First-principles data

rev-vdW-DF2 gives the band of the O-H stretch of weakly hydrogen-bonded OH bonded to Si (the higher in wavenumber of 2 such; 2 modes per cell) at the reacting site before the step O-SiMe3* + BCl3 → O-BCl2* + SiMe3Cl (earlier: SiMe3(NMe2) binds at O-H and loses NMe2 as HNMe2) on hydroxylated α-cristobalite SiO₂(101) (single silanols, 4.9 OH/nm²) (in-plane cell area of 1.6 nm²) a mean length of the stretching bonds of 0.977 Å. r²SCAN+rVV10 gives the band of the antisymmetric C-H stretch of CH2 bonded to two C (one mode per cell) at the reacting site after the step N-H* + Ru(EtCp)(dmpd) → N-Ru(EtCp)* + Hdmpd (dmpd = 2,4-dimethylpentadienyl) on β-Si₃N₄(0001) with NH₂ and NH coverages of 6.0 and 6.0 nm⁻² (in-plane cell area of 1.5 nm²) (remark: the product may have lower forms) a mean length of the stretching bonds of 1.097 Å and a Cartesian force constant between the bond's two atoms (along the bond) of 28.5 eV/Å².